Computed values

Formula	Space group	Functional	Result
monoclinic CaHf<sub>5</sub>Pd	P2/m	DFT (r2SCAN)	net magnetization 0.00 μB per atom
TiWO4	P21/m	DFT (r2SCAN)	modulus of rigidity 107 GPa; Young's modulus (Y) 272 GPa